Calculated properties

Within HSE06, the H interstitial near the amorphous Al2O3/bixbyite In2O3(001) interface (interface 1, 7.3 Å deep in bixbyite In2O3, binds 1 O when in charge state +1 and 2 In when in charge state -1) (remark: one site in one model; this method missed its lab check) is found to have a one third of the trace of the 1H hyperfine tensor A, atom with the most spin, charge state 0 of 1228.0 MHz.
Within HSE06, interstitial H near the interface of Al2O3 on cation-terminated In0.5Ga0.5As(001) (4.4 Å into the amorphous Al2O3 from interface 1, the upper cation-terminated (001) face of In0.5Ga0.5As against Al2O3, bonded to 1 O at charge +1, bonded to 1 Al at charge -1) (remark: one site in one model; this method missed its lab check) is found to have a one third of the trace of the 1H hyperfine tensor A, atom with the most spin, charge state 0 of 1437.7 MHz.
interstitial H near the interface of amorphous Al2O3 on ZnO(11-20) (1.9 Å deep in the amorphous Al2O3 measured from interface #1, number of bonds: 1 to O for charge +1 e, 1 to Al for charge -1 e) was studied in HSE06 (remark: one site in one model; this method missed its lab check), where its one third of the trace of the 1H hyperfine tensor A, atom with the most spin, charge state 0 equals 1034.8 MHz.